Simulation summary

| Crystal | Functional | Remark | Result |
|---|---|---|---|
| grain-boundary diffusion of Ti along the (11-24)[1-100] symmetric tilt boundary of hcp Ru | r2SCAN | this method missed its lab check | energy of substitutional Ti relative to the lowest-energy Ti configuration there 0.00 eV; relative energy of the substitutional Ti–vacancy pair on Ru sites, referenced to the most stable Ti state there 0.71 eV; energy of the Ti interstitial/interstitialcy relative to the lowest-energy Ti configuration there 1.13 eV |
| Ti diffusion along the fcc Al Σ3[1-10](112) STGB | RPBE | the same calculation in r2SCAN missed its lab check | energy of substitutional Ti relative to the lowest-energy Ti configuration there 0.00 eV; relative energy of the substitutional Ti–vacancy pair on Al sites, referenced to the most stable Ti state there 0.41 eV; energy of the Ti interstitial/interstitialcy relative to the lowest-energy Ti configuration there 0.68 eV |